Computed values

r2SCAN predicts that a (10-11) slab of NiPt2Ag (space group R-3m, rhombohedral) (top layer half a plane of Ni, then Pt) has an outward displacement of the outermost Ni atoms relative to the slab centre of -0.61 Å.